Calculated properties

r²SCAN with HSE06 band edges gives a vacancy on the Sm sublattice in SmOF in R-3m a unpaired electrons outside 4f shells (charge +3) of 2.

r²SCAN+rVV10 with HSE06 band edges predicts that Tb incorporated on the Rb sublattice in RbTi2Br9 in P2/c (remark: further charges may be stable) has a unpaired electrons outside 4f shells (charge 0) of 2.

r²SCAN+rVV10 with HSE06 band edges gives Zr incorporated on the Pr sublattice in PrErH2Cl4 in P-6m2 a unpaired electrons outside 4f shells (charge -1) of 2.